DFT results

Compound	Space group	Method	Result
In3Y5	Cmmm	r2SCAN	average Bader charge of Y 1.20 e; average Bader charge of In -1.99 e
NbRh	Pmma	r2SCAN	interband ε2 at 3 eV 20; interband ε2 at 5 eV 14
Ni2ZnGa	P4/mmm	r2SCAN	ħω_p 6.65 eV; r.m.s. Fermi speed 6.17 ×10⁵ m/s; λ × ρ0 7.23 ×10⁻¹⁶ Ω m²; minimum plasma energy ħω_p 6.42 eV; maximum plasma energy ħω_p 7.08 eV; figure of merit ρλ along the optimal transport axis 7.11 ×10⁻¹⁶ Ω m²
MgMnO6Sc2	R-3	HSE06	theoretical lowest direct bandgap 4.30 eV
RbNa2Cu3P2	R-3m	r2SCAN	E_f -0.42 eV atom⁻¹
La3NiPd2Sn3	P-62m	r2SCAN	D(EF) 0.23 per eV per atom
CoIr3	P-6m2	r2SCAN	resistivity–mean free path product along the worst axis 17.1 ×10⁻¹⁶ Ω m²
Au4Ba2BiGa3	P-4m2	r2SCAN	ħω_p 3.74 eV; r.m.s. Fermi speed 4.86 ×10⁵ m/s; λ × ρ0 21.2 ×10⁻¹⁶ Ω m²; minimum plasma energy ħω_p 2.46 eV; maximum plasma energy ħω_p 4.24 eV; figure of merit ρλ along the optimal transport axis 16.7 ×10⁻¹⁶ Ω m²